First-principles data

Q: What does BLYP give for PtAg3 (space group I4/mmm)?
A: The mean density of states in a window of roughly ±0.2 eV centred on EF is 0.291 states/eV per atom and the ⟨vF⟩ is 9.378 10⁵ m/s.

Q: What does DFT (r2SCAN) give for Cu7Ag2 (space group P-31m) (on the lattice of Ni2Cu7)?
A: The mean density of states in a window of roughly ±0.2 eV centred on EF is 0.246 states/eV per atom.

Q: What does WC give for PbTh (space group R-3m) (remark: doubtful)?
A: The mean density of states in a window of roughly ±0.2 eV centred on EF is 0.876 states/eV per atom and the ⟨vF⟩ is 4.806 10⁵ m/s.

Q: What does DFT (PBEsol) give for Mo2Cr4V (space group R-3m)?
A: The mean density of states in a window of roughly ±0.2 eV centred on EF is 0.596 states/eV per atom.